compound; space group; system; experiment; functional; remark; result
hexagonal WC; -; -; -; TPSS; -; average DOS within approximately ±0.2 eV of the Fermi level 0.142 states/eV per atom
rhombohedral SiGe; R-3m, No. 166; keeping the SiSn lattice; -; revPBE; doubtful; average DOS within approximately ±0.2 eV of the Fermi level 0.057 states/eV per atom
CaF2-type PtAl2; -; +2% biaxial strain parallel to (001); -; PBEsol+SOC; -; "average DOS within approximately ±0.2 eV of the Fermi level 0.399 states/eV per atom; average band velocity magnitude at EF 9.308 10⁵ m/s"
BVSi2; R3m; at 4 GPa; -; revTPSS; -; "average DOS within approximately ±0.2 eV of the Fermi level 0.441 states/eV per atom; average band velocity magnitude at EF 4.756 10⁵ m/s"
orthorhombic TiTaNbRu3; Amm2, No. 38; -1.2% biaxial strain parallel to (010); -; LDA; -; average DOS within approximately ±0.2 eV of the Fermi level 0.808 states/eV per atom
tetragonal ZrTiN2; P4/mmm, No. 123; +0.75% biaxial strain parallel to (100); -; GGA-PBE; -; "average DOS within approximately ±0.2 eV of the Fermi level 0.436 states/eV per atom; average band velocity magnitude at EF 7.027 10⁵ m/s; E(ε) − E(0) 1.882 meV per atom; mean in-plane normal stress in the tension-positive convention 3.818 GPa"
hexagonal CrWN2; P-6m2, No. 187; under biaxial strain of -1.5% in the (0001) plane, other dimensions fixed; -; LDA; -; "average DOS within approximately ±0.2 eV of the Fermi level 0.749 states/eV per atom; average band velocity magnitude at EF 3.629 10⁵ m/s; largest on-site spin moment 0.000 μB"
orthorhombic Ag2AuSn; Pmm2, No. 25; -; -; PW91; -; average DOS within approximately ±0.2 eV of the Fermi level 0.271 states/eV per atom
cubic Cd4SeS3; Pm-3m, No. 221; -; -; LDA; doubtful; average DOS within approximately ±0.2 eV of the Fermi level 0.110 states/eV per atom
monoclinic NaNiSe2; C2/c, No. 15; -; -; GGA-PBEsol; -; average DOS within approximately ±0.2 eV of the Fermi level 0.667 states/eV per atom
body-centered cubic Mo; -; -; shear modulus = 125.6 GPa (bcc, polycrystal, 298 K), Young's modulus = 324 GPa (wire), C11 = 460 GPa (bcc, single crystal, 298 K), C12 = 176 GPa (bcc, single crystal, 298 K); GGA-PBE; -; "average DOS within approximately ±0.2 eV of the Fermi level 0.638 states/eV per atom; average band velocity magnitude at EF 7.687 10⁵ m/s; G_VRH 117.8 GPa; VRH Young's modulus 306.8 GPa; C11 455.4 GPa; C12 159.6 GPa"
monoclinic CoAuNi2Ge4; Pm, No. 6; -; -; r²SCAN; -; average DOS within approximately ±0.2 eV of the Fermi level 0.312 states/eV per atom
tetragonal Co2ZrV2; I4/mmm, No. 139; -; -; GGA-PBE; -; average DOS within approximately ±0.2 eV of the Fermi level 0.792 states/eV per atom
trigonal TiNbN2; P3m1, No. 156; -; -; TPSS; -; "average DOS within approximately ±0.2 eV of the Fermi level 0.691 states/eV per atom; average band velocity magnitude at EF 2.840 10⁵ m/s"
MgAgAs-type LuAuSn; -; -; -; GGA-PBE; -; average DOS within approximately ±0.2 eV of the Fermi level 0.074 states/eV per atom
tetragonal Ba2TiNbO6; P4/mmm, No. 123; at 10 gigapascals; -; GGA-PBEsol; -; average DOS within approximately ±0.2 eV of the Fermi level 0.184 states/eV per atom